Relaxed structures from a DFT study of these cases:
- a regular Si-Si bond with added OH near the interface of SiO2 on Si(001) (model 2)
- a regular Si-Si bond near the interface of SiO2 on Si(001) (model 2)

They can include metastable forms and reference structures, such as a clean host or a free molecule. Learned potentials proposed many of the starting structures, and made any amorphous part.

A periodic cell (H7O85Si167, charge -1), relaxed in r2SCAN:
259
Lattice="12.1738 0 0 0 12.1738 0 0.0833 -0.0539 29.9199" pbc="T T T"
H 12.093 8.162 0.041
Si 9.058 6.942 0.221
Si 7.033 10.746 0.545
Si 4.095 5.232 0.668
O 7.843 7.936 0.651
Si 0.929 0.41 0.827
O 8.573 5.563 0.916
O 3.834 6.783 1.046
H 3.516 1.23 1.077
Si 10.058 3.009 1.088
Si 11.151 7.745 1.096
O 2.037 11.416 1.128
Si 4.902 1.751 1.21
Si 0.019 4.092 1.222
Si 10.909 11.64 1.256
Si 7.308 8.835 1.942
O 2.972 9.091 1.86
Si 6.135 0.046 2.212
Si 8.723 4.583 2.229
Si 1.128 2.329 2.301
Si 4.726 3.746 2.367
Si 3.526 7.644 2.405
Si 2.502 10.553 2.443
Si 9.909 1.147 2.469
Si 12.048 6.061 2.464
Si 10.982 9.651 2.458
Si 6.729 4.263 3.526
Si 5.575 7.993 3.492
Si 7.919 0.656 3.627
Si 9.02 9.18 3.615
Si 4.337 11.488 3.607
Si 2.951 2.992 3.681
Si 1.789 6.668 3.703
Si 10.257 5.454 3.811
Si 0.626 10.214 3.818
Si 11.631 1.808 3.87
Si 6.112 6.117 4.88
Si 3.667 1.151 4.968
Si 7.293 2.47 4.978
Si 2.382 4.829 5.046
Si 9.632 7.342 5.038
Si 4.923 9.701 5.002
Si 8.479 10.987 5.007
Si 0.035 12.099 5.12
Si 10.951 3.652 5.152
Si 1.205 8.422 5.163
Si 5.475 1.819 6.343
Si 4.28 5.471 6.301
Si 1.879 0.555 6.408
Si 9.093 3.024 6.419
Si 7.844 6.692 6.389
Si 11.488 7.877 6.434
Si 3.088 9.085 6.392
Si 6.689 10.351 6.39
Si 10.323 11.531 6.396
Si 0.602 4.259 6.478
Si 6.08 0 7.73
Si 4.865 3.647 7.713
Si 3.663 7.26 7.735
Si 9.724 1.186 7.751
Si 1.234 2.385 7.761
Si 8.487 4.865 7.756
Si 12.133 6.078 7.81
Si 7.268 8.522 7.754
Si 10.925 9.722 7.772
Si 2.462 10.908 7.76
Si 7.907 0.565 9.097
Si 11.568 1.767 9.109
Si 3.051 3.021 9.108
Si 6.673 4.235 9.117
Si 10.306 5.449 9.143
Si 1.822 6.707 9.114
Si 5.45 7.908 9.116
Si 9.096 9.113 9.116
Si 0.602 10.331 9.103
Si 4.27 11.559 9.104
Si 7.272 2.367 10.446
Si 2.428 4.862 10.443
Si 3.642 1.182 10.482
Si 10.931 3.589 10.457
Si 6.077 6.088 10.459
Si 9.714 7.308 10.479
Si 1.206 8.531 10.492
Si 4.85 9.746 10.47
Si 8.518 10.941 10.487
Si 12.177 12.127 10.507
Si 5.468 1.757 11.842
Si 9.105 2.932 11.793
Si 0.591 4.236 11.783
Si 4.255 5.467 11.802
Si 7.897 6.716 11.835
Si 11.527 7.939 11.843
Si 3.019 9.183 11.844
Si 6.672 10.364 11.82
Si 1.833 0.55 11.877
Si 10.35 11.506 11.871
Si 1.235 2.43 13.141
Si 4.881 3.621 13.142
Si 8.474 4.794 13.058
Si 12.102 6.066 13.107
Si 3.645 7.327 13.109
Si 9.712 1.136 13.228
Si 7.315 8.588 13.189
Si 10.96 9.714 13.309
Si 2.421 10.926 13.349
Si 6.022 12.109 13.264
Si 10.26 5.377 14.421
Si 1.783 6.702 14.375
Si 11.594 1.821 14.485
Si 3.087 2.998 14.493
Si 6.706 4.228 14.489
Si 5.461 7.954 14.469
Si 7.861 0.513 14.602
Si 9.098 9.197 14.67
Si 0.571 10.357 14.768
Si 4.262 11.477 14.759
Si 9.172 7.054 15.627
Si 2.544 4.94 15.672
Si 6.215 6.153 15.73
Si 7.397 2.443 15.841
Si 10.974 3.633 15.846
Si 12.154 0.157 16.045
Si 3.683 1.258 15.976
Si 1.237 8.368 15.95
Si 4.885 9.55 16.121
Si 8.492 11.001 16.176
O 7.735 6.634 16.342
Si 0.679 4.436 16.991
Si 4.191 5.997 17.026
O 10.157 7.07 17.081
Si 5.585 1.968 17.198
Si 9.336 2.609 17.193
Si 10.099 0.301 17.268
Si 3.257 8.206 17.297
Si 1.83 0.862 17.373
Si 11.882 7.309 17.388
Si 6.781 9.942 17.551
O 0.222 5.839 17.788
H 9.606 7.204 17.923
O 5.337 3.293 18.117
O 6.083 0.827 18.247
H 2.203 11.888 18.241
Si 1.522 2.941 18.542
O 9.098 3.375 18.66
Si 4.301 4.386 18.706
O 11.654 8.129 18.758
O 2.968 8.508 18.901
Si 6.048 11.595 19.026
O 2.929 3.594 19.093
O 10.025 10.16 19.182
O 9.058 7.81 19.287
Si 7.456 8.4 19.328
Si 10.527 11.693 19.416
O 6.414 7.156 19.548
Si 10.426 8.69 19.637
O 4.548 11.401 19.627
O 0.522 2.888 19.824
O 12.093 11.72 19.888
O 4.954 4.974 20.07
Si 8.91 3.191 20.258
O 7.077 11.673 20.285
O 7.907 1.961 20.545
Si 2.976 8.337 20.511
Si 5.464 6.391 20.646
H 7.444 9.182 20.583
O 9.659 0.037 20.689
O 2.356 0.055 20.841
O 10.336 2.859 20.942
O 8.277 4.493 20.997
O 4.158 7.307 20.964
O 1.501 7.903 21.029
Si 3.682 11.293 20.981
Si 8.131 0.444 21.055
O 11.008 8.709 21.124
Si 11.916 2.735 21.218
O 3.271 9.755 21.207
Si 0.781 12.113 21.214
O 0.18 1.305 21.833
O 11.733 6.391 21.839
Si 0.086 7.916 21.818
O 6.356 6.008 21.952
O 4.587 11.725 22.239
O 0.125 3.854 22.3
Si 7.371 4.79 22.325
O 0.688 10.953 22.312
H 7.944 0.317 22.502
O 6.605 3.423 22.757
Si 12.029 5.284 22.97
O 0.19 8.626 23.276
O 8.279 5.223 23.598
Si 0.084 10.217 23.603
O 1.182 5.785 23.719
Si 4.626 0.017 23.781
O 4.988 1.584 23.759
O 10.738 10.744 23.792
O 10.842 5.303 24.046
Si 6.14 2.645 24.104
O 3.17 11.931 24.437
Si 9.451 4.782 24.635
O 5.738 11.402 24.629
O 9.578 3.167 24.725
O 7.36 1.845 24.82
O 8.228 10.635 24.764
O 6.342 8.877 24.945
O 0.982 10.547 24.911
O 3.265 5.207 25.004
O 5.627 6.351 24.954
Si 9.748 11.089 25.029
O 5.526 3.745 25.101
O 9.691 0.532 25.228
Si 1.683 5.397 25.194
Si 8.86 1.909 25.444
Si 6.751 10.387 25.353
Si 4.767 5.096 25.509
Si 2.418 11.003 25.521
O 0.997 3.97 25.592
Si 6.067 7.601 25.881
O 3.331 9.718 25.884
O 9.218 5.442 26.093
O 1.313 6.614 26.199
O 10.327 10.166 26.218
O 2.937 2.493 26.564
O 7.4 7.243 26.718
O 0.477 1.549 26.802
Si 1.39 2.913 26.768
O 4.871 7.91 26.922
O 2.195 11.774 26.918
O 8.786 2.229 27.018
O 6.695 10.528 26.979
O 4.743 5.168 27.122
H 3.629 2.635 27.22
Si 8.288 6.019 27.29
Si 3.75 9.002 27.289
O 12.039 8.498 27.483
Si 1.112 7.427 27.593
Si 11.146 9.869 27.572
Si 0.919 0.236 27.681
O 7.308 4.812 27.765
O 12.03 11.204 27.831
O 2.444 8.299 27.927
O 5.436 2.915 28.076
O 1.116 3.7 28.133
O 5.529 0.295 28.241
Si 5.774 4.507 28.165
O 4.439 10.058 28.314
Si 5.86 10.869 28.363
O 9.281 0.143 28.483
Si 8.887 1.715 28.536
O 9.162 6.59 28.526
O 0.934 6.277 28.732
O 10.017 9.786 28.751
Si 5.871 1.67 29.041
O 1.262 0.759 29.173
O 7.465 1.83 29.288
Si 1.308 4.779 29.303
O 9.895 2.641 29.388
O 5.49 5.124 29.618
Si 9.398 11.089 29.584
O 2.888 4.699 29.721

A periodic cell (H7O85Si167, net moment 1 μB), relaxed in r2SCAN:
259
Lattice="12.1738 0 0 0 12.1738 0 0.0833 -0.0539 29.9199" pbc="T T T"
H 12.107 8.173 0.051
Si 9.062 6.949 0.215
Si 7.03 10.75 0.54
Si 4.094 5.237 0.663
O 7.843 7.937 0.653
Si 0.927 0.413 0.823
O 8.585 5.573 0.921
O 3.832 6.787 1.047
H 3.515 1.231 1.092
Si 10.056 3.011 1.088
Si 11.155 7.753 1.094
O 2.034 11.421 1.132
Si 4.901 1.756 1.21
Si 0.018 4.097 1.219
Si 10.905 11.645 1.258
Si 7.306 8.84 1.935
O 2.97 9.094 1.869
Si 6.135 0.051 2.208
Si 8.722 4.588 2.227
Si 1.124 2.334 2.3
Si 4.724 3.752 2.365
Si 3.523 7.645 2.404
Si 2.501 10.558 2.444
Si 9.907 1.151 2.474
Si 12.044 6.065 2.463
Si 10.98 9.655 2.46
Si 6.726 4.267 3.526
Si 5.573 7.994 3.492
Si 7.916 0.659 3.627
Si 9.018 9.184 3.614
Si 4.339 11.491 3.605
Si 2.948 2.998 3.677
Si 1.785 6.671 3.701
Si 10.258 5.456 3.814
Si 0.624 10.218 3.819
Si 11.631 1.811 3.87
Si 6.112 6.121 4.883
Si 3.664 1.155 4.967
Si 7.292 2.474 4.98
Si 2.379 4.832 5.045
Si 9.625 7.345 5.037
Si 4.921 9.705 5.002
Si 8.475 10.99 5.007
Si 0.033 12.102 5.119
Si 10.952 3.653 5.152
Si 1.204 8.425 5.161
Si 5.472 1.822 6.341
Si 4.277 5.472 6.3
Si 1.877 0.557 6.406
Si 9.093 3.027 6.418
Si 7.84 6.697 6.393
Si 11.484 7.881 6.427
Si 3.086 9.086 6.391
Si 6.686 10.352 6.391
Si 10.319 11.534 6.393
Si 0.601 4.263 6.478
Si 6.076 0.002 7.728
Si 4.863 3.648 7.709
Si 3.661 7.262 7.733
Si 9.722 1.187 7.751
Si 1.232 2.388 7.76
Si 8.482 4.867 7.756
Si 12.126 6.082 7.807
Si 7.262 8.525 7.757
Si 10.918 9.724 7.769
Si 2.46 10.91 7.758
Si 7.904 0.569 9.095
Si 11.567 1.768 9.109
Si 3.048 3.024 9.106
Si 6.67 4.237 9.116
Si 10.302 5.452 9.143
Si 1.816 6.708 9.11
Si 5.445 7.91 9.118
Si 9.092 9.116 9.115
Si 0.597 10.331 9.099
Si 4.266 11.561 9.103
Si 7.27 2.369 10.447
Si 2.421 4.864 10.441
Si 3.639 1.184 10.481
Si 10.928 3.59 10.455
Si 6.073 6.088 10.46
Si 9.708 7.31 10.476
Si 1.2 8.533 10.487
Si 4.843 9.749 10.472
Si 8.513 10.943 10.486
Si 12.175 12.127 10.504
Si 5.465 1.759 11.841
Si 9.101 2.935 11.794
Si 0.587 4.236 11.78
Si 4.248 5.468 11.801
Si 7.892 6.718 11.832
Si 11.522 7.939 11.838
Si 3.011 9.185 11.844
Si 6.668 10.365 11.818
Si 1.833 0.551 11.876
Si 10.348 11.507 11.87
Si 1.231 2.431 13.139
Si 4.874 3.621 13.136
Si 8.468 4.797 13.057
Si 12.098 6.066 13.104
Si 3.637 7.329 13.107
Si 9.709 1.137 13.226
Si 7.305 8.589 13.185
Si 10.955 9.713 13.309
Si 6.02 12.11 13.26
Si 2.416 10.928 13.352
Si 10.257 5.377 14.421
Si 1.776 6.703 14.372
Si 11.591 1.821 14.482
Si 3.082 2.999 14.489
Si 6.7 4.226 14.483
Si 5.455 7.954 14.467
Si 7.858 0.514 14.597
Si 9.085 9.199 14.668
Si 0.564 10.358 14.769
Si 4.262 11.479 14.757
Si 9.169 7.055 15.631
Si 2.538 4.942 15.667
Si 6.207 6.151 15.726
Si 7.393 2.444 15.838
Si 10.971 3.633 15.84
Si 1.228 8.367 15.95
Si 12.148 0.157 16.043
Si 3.676 1.259 15.972
Si 4.881 9.549 16.121
Si 8.484 11 16.173
O 7.729 6.629 16.331
Si 0.677 4.434 16.991
Si 4.183 5.997 17.025
O 10.151 7.079 17.079
Si 5.581 1.969 17.196
Si 9.331 2.612 17.194
Si 10.095 0.297 17.268
Si 3.248 8.21 17.3
Si 1.824 0.858 17.371
Si 11.876 7.309 17.391
Si 6.776 9.943 17.554
O 0.217 5.838 17.78
H 9.6 7.222 17.926
O 5.335 3.3 18.105
O 6.08 0.824 18.235
H 2.193 11.876 18.229
Si 1.516 2.936 18.544
O 9.098 3.38 18.655
Si 4.296 4.385 18.706
O 11.651 8.132 18.755
O 2.965 8.507 18.9
Si 6.04 11.599 19.028
O 2.926 3.588 19.083
O 10.018 10.16 19.175
O 9.056 7.809 19.274
Si 7.452 8.395 19.327
Si 10.519 11.691 19.422
O 6.407 7.156 19.545
Si 10.423 8.692 19.637
O 4.538 11.408 19.62
O 0.513 2.882 19.818
O 12.085 11.725 19.884
O 4.947 4.976 20.065
Si 8.906 3.193 20.257
O 7.07 11.674 20.282
O 7.901 1.961 20.528
Si 2.971 8.338 20.515
Si 5.459 6.391 20.648
H 7.448 9.185 20.576
O 9.648 0.034 20.689
O 2.348 0.055 20.832
O 10.331 2.854 20.936
O 8.272 4.493 20.995
O 4.152 7.306 20.961
O 1.494 7.909 21.026
Si 3.676 11.298 20.98
Si 8.121 0.449 21.055
O 11.003 8.711 21.122
Si 11.91 2.735 21.218
O 3.271 9.758 21.202
Si 0.774 12.113 21.215
O 0.175 1.305 21.832
O 11.729 6.394 21.836
Si 0.081 7.918 21.82
O 6.351 6.007 21.95
O 4.582 11.734 22.234
O 0.122 3.859 22.29
Si 7.368 4.789 22.326
O 0.681 10.951 22.308
H 7.93 0.33 22.502
O 6.603 3.422 22.757
Si 12.026 5.286 22.967
O 0.184 8.628 23.277
O 8.277 5.226 23.596
Si 0.079 10.219 23.605
O 1.179 5.785 23.717
Si 4.621 0.021 23.779
O 4.982 1.588 23.758
O 10.733 10.749 23.793
O 10.839 5.301 24.042
Si 6.135 2.647 24.105
O 3.165 11.931 24.433
Si 9.448 4.784 24.634
O 5.734 11.405 24.625
O 9.572 3.169 24.727
O 7.354 1.846 24.823
O 8.225 10.639 24.765
O 6.338 8.882 24.945
O 0.978 10.549 24.911
O 3.259 5.208 25.009
O 5.623 6.356 24.954
Si 9.743 11.094 25.031
O 5.522 3.749 25.1
O 9.685 0.535 25.234
Si 1.677 5.398 25.193
Si 6.746 10.391 25.35
Si 8.854 1.912 25.445
Si 4.763 5.1 25.508
Si 2.415 11.005 25.519
O 0.991 3.971 25.592
Si 6.063 7.605 25.88
O 3.329 9.721 25.884
O 9.217 5.448 26.091
O 1.304 6.614 26.2
O 10.324 10.172 26.221
O 2.929 2.485 26.569
O 7.397 7.247 26.718
O 0.47 1.551 26.805
Si 1.384 2.914 26.766
O 4.87 7.914 26.924
O 2.191 11.775 26.917
O 8.777 2.234 27.021
O 6.689 10.534 26.978
O 4.742 5.17 27.122
H 3.626 2.651 27.214
Si 8.287 6.025 27.286
Si 3.746 9.003 27.287
O 12.034 8.5 27.489
Si 1.108 7.43 27.591
Si 11.144 9.872 27.573
Si 0.917 0.237 27.679
O 7.311 4.817 27.77
O 12.028 11.206 27.841
O 2.44 8.301 27.926
O 5.438 2.92 28.079
O 1.111 3.703 28.133
O 5.522 0.298 28.248
Si 5.777 4.512 28.162
O 4.433 10.058 28.317
Si 5.85 10.871 28.358
O 9.283 0.148 28.485
Si 8.881 1.718 28.536
O 9.163 6.596 28.525
O 0.933 6.283 28.736
O 10.016 9.788 28.756
Si 5.869 1.674 29.04
O 1.261 0.762 29.174
O 7.462 1.825 29.296
Si 1.307 4.784 29.298
O 9.887 2.645 29.393
O 5.491 5.127 29.619
Si 9.396 11.093 29.581
O 2.885 4.697 29.726

A periodic cell (H7O85Si167, charge +1), relaxed in r2SCAN:
259
Lattice="12.1738 0 0 0 12.1738 0 0.0833 -0.0539 29.9199" pbc="T T T"
H 12.123 8.175 0.058
Si 9.068 6.951 0.213
Si 7.034 10.748 0.536
Si 4.101 5.238 0.663
O 7.848 7.935 0.657
Si 0.93 0.41 0.822
O 8.596 5.578 0.931
H 3.521 1.227 1.106
Si 10.06 3.008 1.088
O 3.84 6.787 1.051
Si 11.162 7.754 1.092
O 2.038 11.419 1.138
Si 4.906 1.755 1.212
Si 0.023 4.095 1.216
Si 10.907 11.644 1.26
Si 7.309 8.841 1.933
O 2.974 9.092 1.88
Si 6.141 0.049 2.205
Si 8.726 4.586 2.227
Si 1.126 2.333 2.3
Si 4.729 3.751 2.367
Si 3.527 7.641 2.406
Si 2.505 10.557 2.447
Si 9.912 1.149 2.478
Si 12.046 6.063 2.462
Si 10.985 9.653 2.463
Si 6.73 4.266 3.529
Si 5.577 7.991 3.495
Si 7.92 0.657 3.629
Si 9.022 9.182 3.615
Si 4.346 11.489 3.605
Si 2.95 2.998 3.677
Si 1.786 6.668 3.701
Si 10.264 5.452 3.817
Si 0.628 10.217 3.822
Si 11.636 1.808 3.871
Si 6.117 6.119 4.889
Si 3.667 1.153 4.967
Si 7.297 2.471 4.985
Si 2.381 4.83 5.046
Si 9.625 7.343 5.037
Si 4.925 9.703 5.004
Si 8.477 10.987 5.008
Si 0.036 12.1 5.12
Si 10.959 3.649 5.154
Si 1.208 8.421 5.16
Si 5.475 1.819 6.342
Si 4.279 5.469 6.302
Si 1.882 0.554 6.406
Si 9.099 3.026 6.42
Si 7.843 6.696 6.398
Si 11.486 7.879 6.423
Si 3.089 9.083 6.392
Si 6.689 10.349 6.393
Si 10.321 11.532 6.391
Si 0.605 4.261 6.479
Si 6.079 -0.001 7.728
Si 4.867 3.646 7.709
Si 3.664 7.261 7.735
Si 9.727 1.183 7.752
Si 1.237 2.387 7.761
Si 8.485 4.864 7.758
Si 12.126 6.08 7.807
Si 7.263 8.524 7.761
Si 10.919 9.721 7.767
Si 2.464 10.908 7.758
Si 7.908 0.569 9.096
Si 11.573 1.766 9.11
Si 3.052 3.022 9.107
Si 6.673 4.235 9.117
Si 10.305 5.45 9.145
Si 1.815 6.705 9.109
Si 5.447 7.907 9.123
Si 9.093 9.116 9.116
Si 0.6 10.327 9.096
Si 4.269 11.558 9.103
Si 2.422 4.862 10.441
Si 3.645 1.181 10.481
Si 7.274 2.369 10.45
Si 10.931 3.587 10.455
Si 6.076 6.085 10.464
Si 9.708 7.308 10.475
Si 1.201 8.531 10.484
Si 4.844 9.747 10.476
Si 8.516 10.94 10.487
Si 12.183 12.122 10.504
Si 5.469 1.758 11.842
Si 9.104 2.934 11.797
Si 0.59 4.234 11.78
Si 4.249 5.466 11.802
Si 7.893 6.715 11.832
Si 11.525 7.934 11.835
Si 3.009 9.184 11.846
Si 6.671 10.363 11.819
Si 1.841 0.55 11.878
Si 10.354 11.505 11.872
Si 1.235 2.429 13.142
Si 4.876 3.619 13.134
Si 8.468 4.796 13.061
Si 12.102 6.064 13.104
Si 3.636 7.328 13.108
Si 9.714 1.137 13.226
Si 7.303 8.586 13.185
Si 10.958 9.71 13.312
Si 6.025 12.109 13.26
Si 2.419 10.927 13.357
Si 10.263 5.375 14.422
Si 1.776 6.701 14.372
Si 11.595 1.818 14.483
Si 3.084 2.997 14.488
Si 6.701 4.221 14.482
Si 5.455 7.951 14.469
Si 7.863 0.512 14.594
Si 9.079 9.198 14.667
Si 0.566 10.356 14.773
Si 4.269 11.479 14.758
Si 9.174 7.054 15.638
Si 2.541 4.941 15.666
Si 6.207 6.145 15.726
Si 7.396 2.44 15.84
Si 10.975 3.631 15.839
Si 12.15 0.156 16.045
Si 3.676 1.258 15.972
Si 1.229 8.363 15.951
Si 4.886 9.546 16.125
Si 8.485 10.997 16.173
O 7.732 6.622 16.322
Si 0.683 4.427 16.995
Si 4.181 5.995 17.026
O 10.154 7.082 17.079
Si 5.583 1.968 17.198
Si 9.332 2.612 17.199
Si 10.1 0.29 17.271
Si 3.247 8.212 17.305
Si 1.827 0.852 17.375
Si 11.878 7.305 17.394
Si 6.78 9.943 17.559
O 0.22 5.833 17.774
H 9.602 7.235 17.932
O 5.341 3.307 18.092
O 6.078 0.819 18.231
H 2.19 11.859 18.219
Si 1.52 2.929 18.552
O 9.104 3.381 18.654
Si 4.301 4.383 18.709
O 11.657 8.136 18.751
O 2.969 8.504 18.902
Si 6.038 11.598 19.033
O 2.933 3.579 19.077
O 10.018 10.156 19.174
O 9.063 7.804 19.261
Si 7.459 8.389 19.328
Si 10.518 11.685 19.431
O 6.408 7.156 19.543
Si 10.428 8.689 19.64
O 4.537 11.402 19.617
O 0.515 2.879 19.82
O 12.085 11.725 19.882
O 4.954 4.975 20.062
Si 8.909 3.193 20.259
O 7.071 11.674 20.281
O 7.903 1.959 20.517
Si 2.973 8.335 20.521
H 7.465 9.185 20.571
O 9.646 0.03 20.692
Si 5.463 6.389 20.653
O 2.348 0.052 20.825
O 10.334 2.847 20.932
O 8.276 4.492 20.994
O 4.155 7.303 20.96
O 1.495 7.906 21.024
Si 3.676 11.296 20.983
Si 8.119 0.451 21.058
O 11.006 8.706 21.123
Si 11.912 2.731 21.223
O 3.274 9.755 21.202
Si 0.777 12.109 21.217
O 0.177 1.301 21.833
O 11.733 6.39 21.839
Si 0.084 7.914 21.825
O 6.358 6.006 21.949
O 4.584 11.736 22.232
O 0.123 3.857 22.29
Si 7.375 4.788 22.33
O 0.684 10.945 22.306
H 7.926 0.337 22.504
O 6.611 3.421 22.757
Si 12.032 5.284 22.971
O 0.188 8.626 23.279
O 8.286 5.226 23.596
Si 0.083 10.218 23.608
O 1.188 5.781 23.716
Si 4.625 0.022 23.78
O 4.988 1.588 23.756
O 10.738 10.749 23.795
O 10.847 5.3 24.047
Si 6.141 2.645 24.107
O 3.169 11.931 24.433
Si 9.455 4.783 24.638
O 5.739 11.403 24.621
O 9.577 3.169 24.732
O 7.361 1.842 24.821
O 8.23 10.641 24.768
O 6.345 8.881 24.947
O 0.983 10.548 24.912
O 3.268 5.208 25.011
O 5.634 6.353 24.955
Si 9.749 11.094 25.034
O 5.531 3.747 25.104
O 9.693 0.535 25.239
Si 1.685 5.394 25.193
Si 6.751 10.392 25.349
Si 8.859 1.91 25.446
Si 4.772 5.099 25.509
Si 2.421 11.004 25.52
O 0.999 3.968 25.592
Si 6.071 7.604 25.881
O 3.334 9.72 25.885
O 9.223 5.448 26.094
O 1.307 6.608 26.2
O 10.329 10.172 26.225
O 2.935 2.475 26.564
O 7.402 7.248 26.724
O 0.473 1.548 26.808
Si 1.392 2.908 26.764
O 4.875 7.911 26.924
O 2.196 11.773 26.919
O 8.775 2.231 27.024
O 6.691 10.538 26.979
O 4.75 5.17 27.124
H 3.634 2.642 27.207
Si 8.293 6.025 27.286
Si 3.75 8.998 27.286
O 12.038 8.495 27.493
Si 1.113 7.426 27.589
Si 11.151 9.868 27.573
Si 0.921 0.234 27.679
O 7.32 4.817 27.777
O 12.034 11.202 27.849
O 2.445 8.295 27.927
O 5.446 2.919 28.082
O 1.125 3.697 28.134
Si 5.785 4.512 28.162
O 5.517 0.295 28.257
O 4.436 10.052 28.321
Si 5.848 10.869 28.354
O 9.291 0.146 28.488
Si 8.883 1.715 28.536
O 9.17 6.595 28.527
O 0.938 6.28 28.739
O 10.023 9.783 28.76
Si 5.873 1.673 29.04
O 1.266 0.759 29.176
O 7.466 1.813 29.304
Si 1.314 4.781 29.294
O 9.886 2.643 29.398
O 5.497 5.123 29.622
Si 9.401 11.089 29.578
O 2.887 4.694 29.739
